Simulation summary

## zinc-blende GaAs (F-43m), F on As's site, net spin 0 μB at charge +2 and 1 μB at charge +1
DD-r2SCAN results
remark: one charge is never the lowest (negative U); such values missed their lab check
vertical emission energy for recombination of a conduction band electron with the defect in charge state +2: 0.26 eV
vertical photoionization energy for electron emission from charge state +1: 1.18 eV
classical (Franck-Condon) emission energy for radiative hole capture at charge +1: 0.17 eV
vertical excitation energy from the VBM to the defect level, initial charge state +2: 1.08 eV

## monoclinic gallium sesquioxide, titanium dopant on a gallium site (Ti_Ga), on the Ga site with 6 O neighbours at a mean 2.00 Å, net spin 0 μB at charge +1 and 1 μB at charge 0
r2SCAN meta-GGA results
remark: the host also self-traps holes; such energies were too low in their lab check
classical (Franck-Condon) emission energy for radiative hole capture at charge 0: 2.03 eV

## bixbyite diindium trioxide, nitrogen–vacancy defect pair (N_O–v_O), net spin 1 μB at charge +2 and 0 μB at charge +1, in a metastable form at charge +1
HISS results
remark: one charge is never the lowest (negative U); such values missed their lab check
vertical emission energy for recombination of a conduction band electron with the defect in charge state +2: 0.52 eV
vertical photoionization energy for electron emission from charge state +1: 2.87 eV

## monoclinic HfO2 (P21/c), Mg on Hf's site next to Ti on Hf's site, net spin 0 μB at charge 0 and 1 μB at charge -1, in a metastable form at charge -1
DD-r2SCAN results
remark: one charge is never the lowest (negative U); such values missed their lab check
vertical emission energy for recombination of a conduction band electron with the defect in charge state 0: 1.37 eV
vertical photoionization energy for electron emission from charge state -1: 3.70 eV